First-principles data

r²SCAN+rVV10//rev-vdW-DF2 predicts that the reaction H2* → 2 H* on Al-terminated RuAl(100) precovered with 3.7 N(CH3)2 per nm² (1.07 nm² cell) (remark: the same calculation in rev-vdW-DF2 missed its lab check on clean surfaces' barriers; the layer rearranges into a lower form than its reference; the layer has a lower arrangement that the search missed; counts from the reactant's rearranged layer) has an activation barrier from the adsorbed reactant of 0.88 eV.